[SevenNet-0 (machine-learned potential)] ordered Sr₀.₅Ca₀.₅Cu₂O₃ [Pmm2]: shear modulus (Hill average) = 28.31 GPa, Young's modulus (Hill average) = 75.46 GPa, highest zone-centre vibration of the computed cell = 581.5 cm⁻¹, Poisson's ratio (Hill average) = 0.333, longitudinal speed of sound in a polycrystal = 4.743 km/s, transverse speed of sound in a polycrystal = 2.374 km/s